Simulation summary

At the DD-PBE0 on HSE06 geometries level, the magnesium-germanium pair (MgZr–GeZr) in m-O2Zr (charge -1, spin 1/2, about C1 symmetry, nucleus: Zr with 7 O at 2.04 to 2.29 Å, 6.69 Å from the atom with the most spin) (remark: this charge is never the stable one; the isotropic part is numerically unsure by about 3 MHz; the isotropic part lacks core polarization) shows a ⁹¹Zr isotropic hyperfine coupling constant of -1.15 MHz.